Computed values

V2Ru [P4/mmm] by SevenNet-l3i5 (machine-learned potential) -> formation energy per atom -0.23 eV per atom
TlBiSe2 [R3m] by GGA-PBEsol -> formation energy per atom -0.41 eV per atom
GaHf3N2 [Immm, #71] by r²SCAN+SOC (remark: doubtful: it includes the strain energy of another functional's geometry) -> formation energy per atom -1.10 eV per atom
PbAg2BeS4 [I-4, #82] by PET-OMAD-S (machine-learned potential) -> formation energy per atom -0.33 eV per atom
Sn4Ca2Se5S [Cmmm, #65] by GGA-PBEsol -> formation energy per atom -0.98 eV per atom
V2NbTa3N6 [P-6, #174] by r²SCAN+SOC -> formation energy per atom -1.23 eV per atom
GaInHf2 [Amm2, #38] by PET-OMat-S (machine-learned potential) -> formation energy per atom -0.25 eV per atom
Ag3PSe4 [Pmn21, #31] by vdW-DF3-opt1 (remark: doubtful: it includes the strain energy of another functional's geometry) -> formation energy per atom -0.05 eV per atom
CaBa4Te5 [I4/mmm, #139] by r²SCAN+SOC -> formation energy per atom -2.04 eV per atom
CdZnGe2Bi4 [I-4, #82] by HSE -> formation energy per atom 0.12 eV per atom
LaGaSi [Pmmm] by r²SCAN+SOC -> formation energy per atom -0.80 eV per atom
CdMgY2Cs2Se6 [Amm2, #38] by r²SCAN+SOC (remark: doubtful: it includes the strain energy of another functional's geometry) -> formation energy per atom -1.73 eV per atom